Simulation summary

At the r2SCAN meta-GGA level, Ti<sub>2</sub>PTe<sub>2</sub> (space group R-3m) shows a formation energy of -1.0 eV per atom.
According to r2SCAN+rVV10, Na<sub>3</sub>PO<sub>4</sub> (space group I-42m) has a net spin moment of 0.0 μB per atom.
According to r2SCAN meta-GGA, Na<sub>2</sub>Be<sub>3</sub>Al<sub>2</sub>F<sub>14</sub> (space group P1) has an electronic contribution to the dielectric constant of 1.73.
At the phonons alone in PBEsol, at 300 K level, CoPtO<sub>2</sub> (space group R-3m) shows an electron λ<sub>mfp</sub>(300 K) of 50.0 nm.
According to r2SCAN+rVV10, AgInSiTe<sub>4</sub> (space group I-4) has a formation energy of -0.2 eV per atom.
According to r2SCAN+rVV10, PbTeO<sub>3</sub> (space group P2<sub>1</sub>/m) has a formation energy of -1.2 eV per atom.
According to r2SCAN meta-GGA, MgAl<sub>2</sub>Si<sub>2</sub> (space group P-3m1) has a net spin moment of 0.0 μB per atom.
At the r2SCAN+rVV10 level, Rb<sub>4</sub>BaAs<sub>2</sub>Se (space group I4/mcm) shows an energy above the convex hull of competing phases of 75 meV atom⁻¹.
At the r2SCAN+rVV10 level, BaPt<sub>2</sub>In<sub>2</sub> (space group I4/mmm) shows a width of the photon-energy interval showing hyperbolic behaviour of 0.00 eV, a chroma C* of 11, a lightness L* of 74, an a* value of 11, a b* component in CIE L*a*b* color space of -1 and a minimum plasma frequency over polarization directions of 4.66 eV.
At the r2SCAN+rVV10 level, Sc2Ru6C (space group Fm-3m) shows a net spin moment of 0.0 μB per atom.
According to r2SCAN meta-GGA, Tl2TeCl6 (space group Fm-3m) has an electron DOS mass of 1.537 m_e, a m*<sub>e</sub> along the lightest axis of 0.591 m_e, a maximum directional electron effective mass of 0.591 m_e, a vertical energy gap from the conduction band edge to the next band up of 1.10 eV, a hole density-of-states effective mass of 10.128 m_e and a minimum eigenvalue of the hole effective-mass tensor of 2.809 m_e.
According to HSE06 hybrid DFT, Hg<sub>2</sub>Si<sub>2</sub>O<sub>5</sub> (space group C2) has a calculated bandgap energy of 4.5 eV.
At the HSE06 hybrid DFT level, beta-ZrNI shows a calculated bandgap energy of 1.5 eV.
According to r2SCAN, for the best-conducting or the mean polarisation, K<sub>3</sub>Li<sub>2</sub>Au (space group P4/nmm) has a first plasmon energy E<sub>p</sub> (best-conducting or mean polarisation) of 4.62 eV.
At the DFT (PBEsol) level, MgRhGeH (space group P4/nmm) shows a density of 6.26 g/cm³ and a Fermi-level density of states of 0.24 per eV per atom.
According to r2SCAN meta-GGA, AcNbO<sub>4</sub> (space group I4<sub>1</sub>/a) has an ε<sub>s</sub> of 14.
At the r2SCAN meta-GGA level, LaPtGe<sub>3</sub> (space group I4mm) shows an atomic volume of 20 A^3/atom.
According to r2SCAN+rVV10, BaAu<sub>2</sub>GeS<sub>4</sub> (space group I222) has a CBM effective mass of 0.33 m_e.
At the DFT-LDA level, ZrNb<sub>2</sub>MoN<sub>4</sub> (space group P-6m2) shows an atomic volume of 11 A^3/atom.
At the r2SCAN, at 300 K with vibrations level, ThRuSi<sub>3</sub> (space group I4mm) shows a r2SCAN volume at 300 K including vibrational effects of 17.86 A^3/atom.
According to r2SCAN meta-GGA, Sn(SeO<sub>3</sub>)<sub>2</sub> (space group P-3) has a net spin moment of 0.0 μB per atom.
According to r2SCAN+rVV10, at 0 K, by one route, Al<sub>3</sub>CrO<sub>4</sub>(OH)<sub>4</sub> (space group R3m) has a P<sub>s</sub> of 36.8 μC cm⁻².
At the r2SCAN meta-GGA level, Na<sub>5</sub>LiO<sub>2</sub>Se (space group P4/mmm) shows a net spin moment of 0.0 μB per atom.
According to r2SCAN meta-GGA, LiPd<sub>2</sub>Cd (space group P4/mmm) has a r2SCAN resistivity of a square wire of width 8 nm at 300 K of 14.2 μΩ·cm.
According to r2SCAN meta-GGA, BiSeBr (space group Pnma) has an electronic contribution to the dielectric constant of 9.21.
According to HSE06 hybrid DFT, AlPS<sub>4</sub> (space group P222) has a calculated lowest direct bandgap of 3.72 eV.
According to r2SCAN meta-GGA, Zn<sub>3</sub>(SO<sub>4</sub>)<sub>2</sub>S (space group C2) has an atomic volume of 15 A^3/atom.
At the PBEsol, Reuss's bound at 300 K level, Heusler ScNi<sub>2</sub>Ga shows a bulk modulus in the Reuss approximation at 300 K calculated with the PBEsol functional of 140 GPa.
At the r2SCAN+rVV10 level, Bi<sub>2</sub>In<sub>2</sub>Se<sub>3</sub> (space group R-3m) shows an atomic volume of 28 A^3/atom.
According to vdW-DF3-opt2, Ra<sub>3</sub>Sn<sub>2</sub>Te<sub>2</sub> (space group R-3m) has a formation energy of -1.2 eV per atom.
At the r2SCAN+rVV10 level, PtRhSI5 (space group P-1) shows a m<sub>h</sub>* along the heaviest direction of 3.87 m_e, a splitting between the top two valence bands at the VBM of 0.28 eV, a minimum CB to CB+1 separation ΔE<sub>min</sub> around the CBM of 0.32 eV, a smallest energy separation to the next band among states near the valence band maximum of 0.10 eV, a lightest in-plane electron effective mass of 0.67 m_e and an intralayer anisotropy factor of m<sub>e</sub>* (largest/smallest) of 6.0.
According to DFT (PBEsol), CaRh<sub>2</sub>Si<sub>2</sub> (space group I4/mmm) has an atomic volume of 16 A^3/atom.